Computed values

DFT (r2SCAN) predicts that Zr3Rh2PdZn2Al (Amm2) has a Zr 4d partial density of states at the Fermi level per eV per Zr atom of 1.06, a Rh 4d partial density of states at the Fermi level per eV per Rh atom of 0.42, a Pd 4d partial density of states at the Fermi level per eV per Pd atom of 0.18, a Zn 3d partial density of states at the Fermi level per eV per Zn atom of 0.012 and an Al 3p partial density of states at the Fermi level per eV per Al atom of 0.74.
DFT (r2SCAN) predicts that Pd9AuAl2 (P4/mmm) has a Pd 4d partial density of states at the Fermi level per eV per Pd atom of 0.82, an Au 5d partial density of states at the Fermi level per eV per Au atom of 0.23 and an Al 3p partial density of states at the Fermi level per eV per Al atom of 0.14.
DFT (r2SCAN) predicts that AuIn (P6_3/mmc, hexagonal) has an Au 5d partial density of states at the Fermi level per eV per Au atom of 0.099, an In 5s partial density of states at the Fermi level per eV per In atom of 0.11 and an In 5p partial density of states at the Fermi level per eV per In atom of 0.52.
DFT (r2SCAN) predicts that Co2Ru2Ir5 (P-1, triclinic) has a Co 3d partial density of states at the Fermi level per eV per Co atom of 1.20, a Ru 4d partial density of states at the Fermi level per eV per Ru atom of 1.15 and an Ir 5d partial density of states at the Fermi level per eV per Ir atom of 0.86.
r2SCAN+U predicts that Mn3V(PO4)6 (R3, rhombohedral) has a Mn 3d partial density of states at the Fermi level per eV per Mn atom of 0.10, a V 3d partial density of states at the Fermi level per eV per V atom of 0.027, a P 3p partial density of states at the Fermi level per eV per P atom of 0.004 and an O 2p partial density of states at the Fermi level per eV per O atom of 0.52.
DFT (r2SCAN) predicts that Sr3SnRuO7 (I4mm) has a Sr 4d partial density of states at the Fermi level per eV per Sr atom of 0.025, a Sn 5s partial density of states at the Fermi level per eV per Sn atom of 0.001, a Sn 5p partial density of states at the Fermi level per eV per Sn atom of 0.003, a Ru 4d partial density of states at the Fermi level per eV per Ru atom of 1.48 and an O 2p partial density of states at the Fermi level per eV per O atom of 0.094.
DFT (r2SCAN) predicts that NiPdCu4 (P4/mmm) has a Ni 3d partial density of states at the Fermi level per eV per Ni atom of 0.72, a Pd 4d partial density of states at the Fermi level per eV per Pd atom of 0.22 and a Cu 3d partial density of states at the Fermi level per eV per Cu atom of 0.11.
DFT (r2SCAN) predicts that NbRuGe (P-62m) has a Nb 4d partial density of states at the Fermi level per eV per Nb atom of 1.14, a Ru 4d partial density of states at the Fermi level per eV per Ru atom of 0.88, a Ge 4s partial density of states at the Fermi level per eV per Ge atom of 0.015 and a Ge 4p partial density of states at the Fermi level per eV per Ge atom of 0.14.